AsBGaSb in #160 by DFT-HSE06 → theoretical smallest direct gap 1.442 eV